| formula | system | theory | remark | result |
|---|---|---|---|---|
| bare tungsten(110) | MoCl5 adsorbed on a full inhibitor layer of trimethoxy(phenyl)silane (bound by SiPh(OMe)3 → SiC9H13O3* + ½ H2; 1.3 per nm²), 1.48 nm² cell, gas at 10 Pa | transition-state theory on rev-vdW-DF2//r2SCAN+rVV10 | not checked against measurements; with estimated vibrations | log10 of the equilibrium fractional coverage by the intact molecule, ignoring reactions (400 °C) 0.0 |
| amorphous InGaZnO4 of low density (4.75 g/cm³) | O atom (bonded to 1 Ga and 2 Zn at 1.76 to 1.97 Å), defect-free, quenched sample 5 | LAK on r2SCAN geometries | such values missed their lab check; a learned potential made the glass; the sign means little, as η is near 1 | quadrupole coupling C_Q of ¹⁷O 4.39 MHz |